ωB97M-V/SMD//B3LYP-D4 run on aqueous-phase W–O bond scission by HF + H3O⁺ in the WO3 model cluster WO2(OH)-OWO2OH, reactants plus 3 explicit H2O, preformed etchant complex conc. 1 M, incoming group attaches to the metal first (remark: this method missed its lab check; no saddle was found, so a constrained structure stands in for it; includes the metal's uptake of water; the metal may hold too few waters; forms with a further bridge, which can be much lower, were left out) finished: Gibbs energy at 25 °C of the second transition state, where the tungsten–oxygen bond breaks, referenced to infinitely separated reactants = -15.5 kJ mol⁻¹